Calculated properties

According to DFT (r2SCAN), the CTB on (111) in cubic BN (space group F-43m) (twin of rotation type, equibiaxial in-plane tensile strain of 2%) (remark: not checked against measurements) has a fault energy per unit area of 121 mJ/m². According to LDA on r2SCAN geometries, the antiphase boundary on (110) in GaP (space group F-43m) (after sliding sideways from the ideal structure, under 3% tensile strain along the plane's normal, counting the work against that constant stress) (remark: not checked against measurements) has a fault energy per unit area of 492 mJ/m². According to RPBE on r2SCAN geometries, the (0001) lamella of four cubic-stacked layers in hexagonal Sc (space group P6<sub>3</sub>/mmc) (for the pair of bounding faces) (remark: not checked against measurements) has a fault energy per unit area of 343 mJ/m². At the RPBE on r2SCAN geometries level, the I1-type BSF on (0001) in hexagonal Re (space group P6<sub>3</sub>/mmc) (3% tensile strain normal to the plane, including the work done against the constant normal stress) (remark: not checked against measurements) shows a fault energy per unit area of 53.5 mJ/m². At the DFT (r2SCAN) level, the (3,3) SF on the (0001) plane of hexagonal SiC (space group P6<sub>3</sub>mc) (polytype 4H (Ramsdell), Zhdanov stacking sequence running towards the Si face) (remark: not checked against measurements) shows a fault energy per unit area of -3.6 mJ/m². At the PBEsol on r2SCAN geometries level, the coherent twin boundary on (112) in Ta (space group Im-3m) (after sliding sideways from the ideal structure, under 2% tensile biaxial strain in the plane) (remark: not checked against measurements) shows a fault energy per unit area of 258 mJ/m². At the DFT (r2SCAN) level, the intrinsic stacking fault on (111) in a random zinc-blende CdTe0.5Se0.5 alloy (without segregation) (remark: this method missed its lab check) shows a stacking fault energy of 4.2 mJ/m². At the LDA on r2SCAN geometries level, the (111) intrinsic stacking fault in cubic GaSb (space group F-43m) (normal strain of −3% across the plane (negative = compressive), σ<sub>⊥</sub> held at the resulting value and its work included) (remark: not checked against measurements) shows a fault energy per unit area of 61.5 mJ/m². According to HSE06 on r2SCAN geometries, the twin lamella three spacings thick on (111) in InAs (space group F-43m) (both faces together) (remark: not checked against measurements; the cell has little or no gap) has a fault energy per unit area of 26.1 mJ/m². At the PBEsol on r2SCAN geometries level, the (111) intrinsic stacking fault in cubic Ag (space group Fm-3m) (short repeat cell) (remark: the same calculation in r2SCAN missed its lab check on alloys) shows a fault energy per unit area of 21.2 mJ/m². According to LDA on r2SCAN geometries, the twin lamella three spacings thick on (111) in CdS (space group F-43m) (both faces together) (remark: not checked against measurements) has a fault energy per unit area of -4.6 mJ/m². According to PBEsol on r2SCAN geometries, the CTB on (111) in cubic CdTe (space group F-43m) (rotational twin, 3% compressive strain normal to the plane, including the work against the corresponding constant stress) (remark: not checked against measurements) has a fault energy per unit area of 7.9 mJ/m². According to PBEsol on r2SCAN geometries, the (112) APB in cubic ZnSe (space group F-43m) (with a lateral rigid-body shift off the ideal structure, averaged over both inequivalent boundaries) (remark: not checked against measurements; the two boundaries charge each other, so it depends on their spacing) has a fault energy per unit area of 1785 mJ/m². At the PBEsol on r2SCAN geometries level, the T2 (I3) stacking fault on (0001) in hexagonal AlN (space group P6<sub>3</sub>mc) (remark: not checked against measurements) shows a fault energy per unit area of 193 mJ/m². According to HSE06 on r2SCAN geometries, the (111) intrinsic stacking fault in cubic GaAs (space group F-43m) (short repeat cell) (remark: the same calculation in r2SCAN missed its lab check on alloys) has a fault energy per unit area of 43.8 mJ/m². According to PBEsol on r2SCAN geometries, the (111) intrinsic stacking fault in cubic Ru (space group Fm-3m) (normal strain of −3% across the plane (negative = compressive), σ<sub>⊥</sub> held at the resulting value and its work included) (remark: not checked against measurements) has a fault energy per unit area of -796 mJ/m². At the HSE06 on r2SCAN geometries level, the four-layer hexagonal inclusion on (111) in cubic InSb (space group F-43m) (for the pair of bounding faces) (remark: not checked against measurements; the cell has little or no gap) shows a fault energy per unit area of 64.3 mJ/m². At the LDA on r2SCAN geometries level, the CTB on (111) in cubic Al (space group Fm-3m) (ε<sub>∥</sub> = +2% (biaxial, in-plane, tension positive)) (remark: not checked against measurements) shows a fault energy per unit area of 62.8 mJ/m². At the PBEsol on r2SCAN geometries level, the intrinsic stacking fault (ISF) on (111) in random fcc Cu<sub>0.917</sub>Si<sub>0.083</sub> (without solute segregation) (remark: the same calculation in r2SCAN missed its lab check) shows a stacking fault energy of -14.4 mJ/m². At the DFT (r2SCAN) level, the inclusion of four hexagonally stacked layers on (111) in AlP (space group F-43m) (both faces together) (remark: not checked against measurements) shows a fault energy per unit area of 48.2 mJ/m² and an unrelaxed fault energy of 49.7 mJ/m². At the RPBE on r2SCAN geometries level, hcp Ru<sub>0.917</sub>Ti<sub>0.083</sub> random alloy with an I2 stacking fault on (0001) (without solute segregation) (remark: the same calculation in r2SCAN missed its lab check) shows a stacking fault energy of 447 mJ/m². According to PBEsol on r2SCAN geometries, the (111) intrinsic stacking fault in cubic BAs (space group F-43m) (3% tensile strain normal to the plane, including the work done against the constant normal stress) (remark: not checked against measurements) has a fault energy per unit area of -3.4 mJ/m². At the DFT (r2SCAN) level, the (111) intrinsic stacking fault in a zinc-blende GaAs<sub>0.75</sub>Sb<sub>0.25</sub> random alloy (without solute segregation) (remark: this method missed its lab check) shows a stacking fault energy of 49.4 mJ/m². At the DFT (r2SCAN) level, the CTB on (10-11) in hexagonal Zn (space group P6<sub>3</sub>/mmc) (after a lateral shift from the ideal structure) (remark: not checked against measurements) shows a fault energy per unit area of 198 mJ/m². According to DFT (r2SCAN), the (111) intrinsic stacking fault in a zinc-blende GaAs<sub>0.75</sub>P<sub>0.25</sub> random alloy (without solute segregation) (remark: this method missed its lab check) has a stacking fault energy of 49.3 mJ/m². According to LDA on r2SCAN geometries, the twin lamella three spacings thick on (111) in ZnTe (space group F-43m) (both faces together) (remark: not checked against measurements) has a fault energy per unit area of 22.8 mJ/m². According to LDA on r2SCAN geometries, the prismatic-plane stacking fault on (11-20) in hexagonal Ge (space group P6<sub>3</sub>/mmc) (displacement vector 1/2[1-101]) (remark: not checked against measurements) has a fault energy per unit area of 477 mJ/m². At the RPBE on r2SCAN geometries level, the I1-type BSF on (0001) in hexagonal Y (space group P6<sub>3</sub>/mmc) (remark: not checked against measurements) shows a fault energy per unit area of 45.5 mJ/m². At the RPBE on r2SCAN geometries level, hcp Ti<sub>0.917</sub>Al<sub>0.083</sub> random alloy with an I2 stacking fault on (0001) (without solute segregation) (remark: the same calculation in r2SCAN missed its lab check) shows a stacking fault energy of 183 mJ/m². According to HSE06 on r2SCAN geometries, the I2 stacking fault on (0001) in a random wurtzite Ga0.917In0.083N alloy (without solute segregation) (remark: the same calculation in r2SCAN missed its lab check) has a stacking fault energy of 70.1 mJ/m². According to PBEsol on r2SCAN geometries, the I1-type BSF on (0001) in hexagonal Si (space group P6<sub>3</sub>/mmc) (remark: not checked against measurements) has a fault energy per unit area of -34.9 mJ/m². At the DFT (r2SCAN) level, the antiphase boundary on (110) in RuAl (space group Pm-3m) (with a shift of 1/2[1-11], after sliding sideways from the ideal structure) (remark: this method missed its lab check) shows a fault energy per unit area of 610 mJ/m².